DFT results

When the dissociation of adsorbed SiH₂Cl into adsorbed SiHCl and H on W(110) is calculated with RPBE//rev-vdW-DF2, the activation energy from the adsorbed reactant is 0.03 eV. We ran RPBE//rev-vdW-DF2 on the reaction Ru(EtCp)(dmpd)* → Ru(dmpd)* + (EtCp)* on Ru(0001) (dmpd: 2,4-dimethylpentadienyl) (remark: an adsorbed state has a lower form, perhaps behind a barrier; a lower path, on which other bonds change too, may exist; DFT didn't follow the whole path; the saddle is mainly another motion than the bond's breaking; the reactant is unbound in this method, so this means little) and found that its activation energy from the adsorbed reactant is 1.17 eV. We ran rev-vdW-DF2 on the carbon-depositing step CHCH(C)O* → CHCHO* + C* on the (211) face of iridium (remark: this method missed its lab check) and found that its activation energy from the adsorbed reactant is 0.56 eV. When the reaction Mo((CH3)3CN)(N(CH3)2)* → Mo((CH3)3CN)* + N(CH3)2* on Mo/N-terminated β-Mo2N(001) is calculated with r²SCAN+rVV10//rev-vdW-DF2 (remark: the same calculation in rev-vdW-DF2 missed its lab check; the program warned about an electronic state), the activation energy from the adsorbed reactant is 1.36 eV. We ran optB88-vdW//rev-vdW-DF2 on *AlH₂Cl → *AlHCl + *H on the Al/Ir-terminated IrAl(110) facet (remark: the same calculation in rev-vdW-DF2 missed its lab check; a bond is so stretched that an adsorbate may be little more than its pieces) and found that its activation energy from the adsorbed reactant is 0.12 eV. We ran r²SCAN+rVV10//rev-vdW-DF2 on *SiCl₃F → *SiCl₂F + *Cl on t-MoSi₂(112) (tetragonal phase, Si-terminated) (remark: the same calculation in rev-vdW-DF2 missed its lab check) and found that its activation energy from the adsorbed reactant is 0.71 eV and its TS energy vs. gas-phase reactant is 0.31 eV. We ran RPBE//rev-vdW-DF2 on scission of surface-bound Mo(CO)₆ into surface-bound Mo(CO)₅ and CO on Mo(110) predosed with O to 4.6 atoms/nm² (surface cell area 1.75 nm²) and found that its activation energy from the adsorbed reactant is 0.40 eV, its TS energy vs. gas-phase reactant is -1.26 eV and its transition-state energy relative to that on the clean surface, both referenced to the gas phase is 0.88 eV. We ran r²SCAN+rVV10//rev-vdW-DF2 on Al(Me-amd)Cl* → Al(Me-amd)* + Cl* on the Al/Co-terminated CoAl(110) surface (Me-amd: N,N'-dimethylacetamidinate) (remark: the same calculation in rev-vdW-DF2 missed its lab check; the slab's lower magnetic state isn't used) and found that its activation energy from the adsorbed reactant is 0.17 eV. We ran rev-vdW-DF2 on Si₃H₈(ad) → SiH₃SiHSiH₃(ad) + H(ad) on Ni/Si-terminated NiSi(111) precovered with 2.6 × 10¹⁴ Si atoms/cm² (surface cell area 1.16 nm²) (remark: this method missed its lab check on clean surfaces' barriers) and found that its activation energy from the adsorbed reactant is 0.19 eV, its E_TS − E(separately adsorbed products) is 1.03 eV and its TS energy vs. gas-phase reactant is -0.33 eV. We ran optB88-vdW//rev-vdW-DF2 on the surface reaction CHC* → C2* + H* on the Si-terminated PtSi(011) surface (axes b < a < c) (remark: the same calculation in rev-vdW-DF2 missed its lab check) and found that its activation energy from the adsorbed reactant is 2.06 eV. When CH₂CH* dissociation to CH₂* + CH* over the Ru/Si-terminated CsCl-type RuSi(110) slab is calculated with rev-vdW-DF2 (remark: this method missed its lab check), the activation energy from the adsorbed reactant is 1.56 eV. We ran rev-vdW-DF2 on the dissociation of adsorbed CH₃NCH₂ into adsorbed CH₂NCH₂ and H on Cu(111) (remark: this method missed its lab check) and found that its activation energy from the adsorbed reactant is 1.13 eV and its TS energy vs. gas-phase reactant is 0.35 eV. When the dissociation of adsorbed CHCHCHC into adsorbed CCHCHC and H on Rh(111) is calculated with RPBE//rev-vdW-DF2, the activation energy from the adsorbed reactant is 0.36 eV. When the surface reaction SiH₃I* → SiH₂I* + H* on the Si-terminated IrSi(011) surface (axes b < a < c) is calculated with r²SCAN+rVV10//rev-vdW-DF2 (remark: the same calculation in rev-vdW-DF2 missed its lab check; the saddle has no imaginary mode on a rigid slab; it probably has a faster way to split; the saddle is mainly another motion than the bond's breaking), the activation energy from the adsorbed reactant is 0.02 eV and the TS energy vs. gas-phase reactant is -0.66 eV. We ran rev-vdW-DF2 on the reaction Ni(acac)2* → Ni(CH3C(O)CC(CH3)O)(acac)* + H* on Al/Ni-terminated NiAl(110) precovered with 7.3 CH3 per nm² (1.64 nm² cell, acac: acetylacetonate) (remark: this method missed its lab check on clean surfaces' barriers) and found that its activation energy from the adsorbed reactant is 2.14 eV and its TS energy vs. gas-phase reactant is 1.25 eV. We ran r²SCAN+rVV10//rev-vdW-DF2 on the dissociation step *CHCHC → *CHC + *CH on the (0001) facet of Co (remark: the same calculation in rev-vdW-DF2 missed its lab check; the barrier may be too low, as DFT didn't follow the whole path) and found that its activation energy from the adsorbed reactant is 0.93 eV.